The ligand transfer O* + SiF4 → O-SiF3* + F*, which hands F to a top Zr atom (originally bonded to 6 O) on clean monoclinic ZrO$_2$(-111) surface (1.33 nm² supercell) was studied in RPBE//r2SCAN+rVV10 (remark: not checked against measurements), where its adsorption energy before reaction (negative if bound) equals -0.46 eV and its reaction energy (from the separated reactants to the product) equals -0.78 eV.
The etch step (*Ge)SiF3 + HF(g) → *GeH + SiF4(g) (HF breaking the last Si-Ge back bond) on Ge(111), with one H on each top Ge atom (1.25 nm² cell) was studied in rev-vdW-DF2//r2SCAN+rVV10 (remark: not checked against measurements), where its adsorption energy before reaction (negative if bound) equals -0.20 eV, its reaction energy (from the separated reactants to the separated products) equals -0.93 eV, its reaction energy (from the separated reactants to the adsorbed products, before desorption) equals -1.08 eV and its desorption energy of the gaseous product equals 0.16 eV.
The etch step (*Si)2(*SiCl)SiCl + FNO(g) → (*Si)(*SiCl)SiClF + *Si(NO) (FNO breaking the Si-Si back bond) on (100) silicon with a 2×1 dimer reconstruction and every dimer atom singly Cl-terminated (cell area 1.18 nm²) was studied in RPBE//r2SCAN+rVV10 (remark: not checked against measurements), where its adsorption energy before reaction (negative if bound) equals 0.59 eV.
The reaction In(CH3)3(g) → In(CH3)2* + CH3* (dissociative adsorption; In(CH3)2 goes to the P atom and CH3 to the Ga atom) at the two atoms of one dimer (bare Ga and bare P) on adsorbate-free GaP(001) in the 2×4 mixed-dimer structure (2.36 nm² supercell) was studied in HSE06-D3(BJ)//r2SCAN+rVV10 (remark: not checked against measurements), where its adsorption energy before reaction (negative if bound) equals -1.08 eV.